Calculated properties

HSE06-D3(BJ)//r2SCAN+rVV10 run on amorphous HfO2 slab with an areal density of 6.7 OH per nm², etch step *Hf + *OH + HF(g) + H2O(g) → *Hf-F + H2O(g) + H2O(g) (HF turning OH into H2O, with H2O as the proton's relay), 1.19 nm² cell (remark: not checked against measurements; one patch of a glass that a learned potential made) finished: total binding energy of the two co-adsorbed molecules before reaction (negative if bound) = -1.59 eV, reaction energy ΔE = E(separated products) − E(separated reactants) = -0.55 eV, energy of the separated products relative to the separated reactants, at the most favourable site found = -0.72 eV, reaction energy with products still adsorbed, relative to the separated reactants = -1.63 eV
r2SCAN run on amorphous InGaZnO4, O atom (bonded to 1 In and 2 Ga; 3.42 Å from the defect) at an O vacancy (charge +2; the missing O was bonded to 1 In, 2 Ga and 1 Zn; nearest metals Ga at 2.2 Å, Ga at 2.2 Å, In at 2.3 Å, Zn at 2.7 Å and In at 3.3 Å) (remark: not checked against measurements; a learned potential made the glass; without the cell's charged background, about 0.2 eV higher per unit of positive charge; with the core hole its sign may differ) finished: ΔEB(O 1s, initial state) with respect to the pristine-film O average = 0.10 eV, ΔEB(O 1s, initial state) with respect to the same site in the defect-free cell = 0.30 eV